Simulation summary

Formula; Symmetry; Theory; Mean atomic volume [Å^3/atom]
orthorhombic Cr4 Ni3 Pt1 Zn4; Amm2, No. 38; PBE; 14
PbGe7; Pmm2; PBE; 26